Within TM, monoclinic Mg₅Zn₃ (C2/m) (remark: doubtful) is found to have a density of states within about 0.4 eV of the Fermi level of 0.319 states/eV per atom.

Within r2SCAN meta-GGA, neutral hydrogen at an interstitial site in rhombohedral Zn₁₃Al₂ (R3̄m) (30-atom cell, Al-rich) is found to have a formation energy of 1.57 eV.

tetragonal Ti₅In₂Bi (I4/mmm) was studied in DFT (PBEsol), where its volume equals 18.3 Å³ per atom.

A (010)-oriented surface of orthorhombic CoNiAs (Pnma) (5.2 Å film) was studied in r2SCAN meta-GGA, where its surface energy equals 1.68 J/m².

Gallium at the calcium position in monoclinic CaAl₂O₄ (P2₁/m) (1 in 4) was studied in PET-OMat-S+D3(BJ) (machine-learned potential), where its substitution energy equals 5.56 eV.

A (112̄0)-oriented surface of trigonal MgYAu₂Zn₂ (P3̄m1) (6.7 Å film) was studied in r2SCAN meta-GGA, where its work function equals 4.16 eV.

Within MS-PBEl, ScZr3In3 (P63/m) (remark: doubtful: it includes the strain energy of another functional's geometry) is found to have a formation energy of -0.32 eV per atom.

A (112̄0)-oriented surface of rhombohedral Fe₂PtNi (R3̄m) (3.9 Å film) was studied in r2SCAN meta-GGA, where its density of states within about 0.2 eV of the Fermi level equals 0.748 states/eV per atom, its spin polarisation near the Fermi level equals -52.28 % and its largest spin moment on one atom equals 3.226 μB.

pyrite-type PdAs₂ was studied in r2SCAN meta-GGA, where its density of states within about 0.4 eV of the Fermi level equals 0.227 states/eV per atom.

A neutral N interstitial in Ta4Nb4CN3 (P3m1) (48-atom cell) was studied in DFT (PBEsol), where its density of states within about 0.4 eV of the Fermi level equals 0.416 states/eV per atom.

Within HISS, the (010) surface of CdZnS2 (Pna21) (11.9 Å film) is found to have a calculated smallest direct gap of 3.545 eV.

Hg substituting for Ga (site 1 of 3) in In4Ga3AlSb8 (Pm) (1 in 6) was studied in HSE06 hybrid DFT, where its calculated widest gap near the Fermi level equals 0.239 eV and its calculated gap between filled and empty levels equals 0.000 eV.